DFT results

According to r2SCAN, the (01-11) surface of Ir3Si2 [P-3m1] has a surface energy σ of 2.3 J m⁻².
According to r2SCAN, the (101) surface of Cu2Au2O3 [I41/amd] (remark: may be polar) has a surface energy σ of 0.9 J m⁻².
At the r2SCAN level, a (213)-oriented surface of SnRu$_2$Ta$_2$Te [I$\bar{4}$2d, No. 122] (remark: may be polar) shows a surface energy σ of 2.0 J m⁻².
According to r2SCAN+rVV10, a (1$\bar{1}$1)-oriented surface of SbN$_9$ [P$\bar{1}$, No. 2] has a surface energy σ of 0.2 J m⁻².
At the r2SCAN level, a (201)-oriented surface of Cu$_2$Zr$_2$Mg [P4/mbm, No. 127] shows a surface energy σ of 1.6 J m⁻².
According to r2SCAN, a (110)-oriented surface of W$_2$Lu$_5$N$_5$ [I4/mmm, No. 139] has a surface energy σ of 1.7 J m⁻².
At the r2SCAN level, a (001)-oriented surface of Au$_8$Cu$_2$Pd$_5$Zr$_5$ [P2/c, No. 13] shows a surface energy σ of 1.6 J m⁻².
According to r2SCAN, a (310)-oriented surface of Zn$_2$MgO$_3$ [Cmc2$_1$, No. 36] has a surface energy σ of 1.2 J m⁻².